Calculations on Te2O5 [P21] (at 600 K) with DFT-r2SCAN yield a phonon thermal conductivity (κ_ph) of 3.0 W/m·K, an isotopically pure lattice thermal conductivity of 3.0 W/m·K, a κ_lat (grain size 100 nm) of 2.4 W/m·K, a lattice heat diffusivity of 1.1 mm²/s, a C_V per unit volume of 2.66 MJ/(m³ K) and a heat-capacity-weighted mean anharmonic linewidth relative to frequency (%) of 3.5. Calculations on La4SiO8 [Pnma] (at 600 K) with DFT-r2SCAN yield a phonon thermal conductivity (κ_ph) of 1.4 W/m·K, an isotopically pure lattice thermal conductivity of 1.4 W/m·K, a κ_lat (grain size 100 nm) of 1.3 W/m·K, a lattice heat diffusivity of 0.57 mm²/s, a C_V per unit volume of 2.50 MJ/(m³ K) and a heat-capacity-weighted mean anharmonic linewidth relative to frequency (%) of 5.0. With DFT-r2SCAN, we obtain for RbUO3Cl [P2_1/m] (at 300 K) a phonon thermal conductivity (κ_ph) of 1.0 W/m·K, an isotopically pure lattice thermal conductivity of 1.0 W/m·K, a κ_lat (grain size 100 nm) of 0.95 W/m·K, a lattice heat diffusivity of 0.63 mm²/s, a C_V per unit volume of 1.65 MJ/(m³ K) and a heat-capacity-weighted mean anharmonic linewidth relative to frequency (%) of 5.3. Calculations on monticellite (CaMgSiO4) (at 600 K) with DFT-r2SCAN yield a κ_L along a of 2.7 W/m·K, a lattice thermal conductivity along the b axis of 4.0 W/m·K and a c-axis phonon thermal conductivity k_ph of 4.1 W/m·K.